Calculated properties

* wurtzite aluminum nitride (P63mc), aluminum-site gallium next to nitrogen-site carbon, charge +1, spin 1, about C1 symmetry, nucleus: N with 4 Al at 1.86 to 1.91 Å, 3.07 Å from the atom with the most spin: DD-PBE0 on HSE06 geometries isotropic part of the nitrogen-14 hyperfine tensor 2.37 MHz, ¹⁴N anisotropic hyperfine constant b (A∥ = a + 2b) 1.88 MHz, e²Qq/h (¹⁴N) 0.44 MHz, spin density integrated over the atom's Voronoi cell 0.065 electrons
* TaN/o-Hf0.5Zr0.5O2/TaN stack in short circuit ((001)-oriented Pca2_1 film, Ta-terminated (111) electrodes), 8 cation planes thick, ordered alloy, rock-salt TaN strained to fit the film, abrupt single-domain model, polarization counted from cubic fluorite, with 1/2 F added for each outermost cation at its top interface: TASK on r2SCAN+rVV10 geometries (remark: not checked against measurements; an electrode reconstructed) shift in the average of the top and bottom electron barriers on switching the polarization from down to up -0.79 eV
* c-silicon, platinum on a lattice site next to indium on a lattice site, lowest-energy configuration for each charge state: DD-r2SCAN (remark: the spin is unsure) trap level Et − Ev (0/−1) 0.72 eV, shift per unit pressure of the (0/-1) defect level measured from the valence band edge, ET − EV -6 meV/GPa, ∂(E_CBM − ε(0/-1))/∂P -11 meV/GPa
* (101) surface of α-cristobalite SiO2 with 4.9 Q³ silanols/nm², band of the symmetric C-H stretch of CH3 bonded to C (2 modes per cell) at the reacting site after the step O-H* + Hf(MeCp)2Me(OMe) → O-Hf(MeCp)2Me* + MeOH, 1.6 nm² supercell: PBEsol (remark: not checked against measurements; the product may have lower forms) per-cell infrared absorption intensity for light polarized normal to the surface 0.3 km/mol